| Crystal | System | Functional | Remark | Nuclear quadrupole coupling constant C_Q of ¹⁷O [MHz] | Quadrupolar asymmetry parameter η_Q |
|---|---|---|---|---|---|
| amorphous InGaZnO4 of low density (5.53 g/cm³) | O atom (bonded to 1 In and 2 Ga; 3.68 Å from the defect) at interstitial H (charge -1; as H on metal; nearest metals Zn at 1.7 Å, In at 1.9 Å, Zn at 2.9 Å, In at 2.9 Å and In at 3.4 Å) | DFT (r2SCAN) | such values missed their lab check; a learned potential made the glass; usually not the lowest form at this charge | 5.73 | 0.32 |